First-principles data

rev-vdW-DF2 run on RuI₃ (Pmmn) (remark: not checked against measurements) finished: heat of formation at 298 K from solid ruthenium and I2 gas at 1 bar, with harmonic phonons = -0.345 eV/atom